HISS predicts that an O vacancy with added F near the interface of amorphous HfO2 on amorphous In2O3 (6.5 Å into the amorphous In2O3 from interface 1) (remark: one site in one model; shallow levels aren't counted) has a lowest-formation-energy charge state across the whole amorphous In2O3 band gap of 1 e.